CuNaO (I4/mmm, #139) (+3% uniaxial deformation along [100]) was studied in CHGNet 0.3.0+D3(BJ) (machine-learned potential), where its E(ε) − E(0) equals 1.897 meV atom⁻¹ and its uniaxial stress (tension positive) equals 1.338 GPa.
trigonal tellurium (+2% biaxial (0001) strain at constant perpendicular cell length) was studied in PET-MAD-S 1.6+D3(BJ) (machine-learned potential), where its E(ε) − E(0) equals 3.444 meV atom⁻¹ and its mean in-plane stress (negative in compression) equals 0.768 GPa.
Within SevenNet-l3i5 (machine-learned potential), MnHfSr₂O₆ (P4/mmm, #123) (+4.5% uniaxial deformation along [100]) (remark: not the ground state) is found to have an E(ε) − E(0) of 18.55 meV atom⁻¹ and a uniaxial stress (tension positive) of 9.645 GPa.
Within PBEsol, AlBN₂ (P3m1, #156) (-1.2% (0001) biaxial strain) is found to have an E(ε) − E(0) of 4.347 meV atom⁻¹ and a mean in-plane stress (negative in compression) of -7.020 GPa.